Formula  System  Functional  Remark  Quadrupole coupling C_Q of ¹⁷O [MHz]
amorphous InGaZnO4 of low density (4.75 g/cm³)  O atom (bonded to 1 In, 1 Ga and 1 Zn; 2.64 Å from the defect) at an O vacancy (charge 0; the missing O was bonded to 2 In and 1 Ga; nearest metals Ga at 1.9 Å, In at 1.9 Å, In at 2.4 Å, Zn at 3.3 Å and Zn at 3.4 Å)  LAK on r2SCAN geometries  such values missed their lab check; a learned potential made the glass; the structure isn't a minimum in HSE06  4.44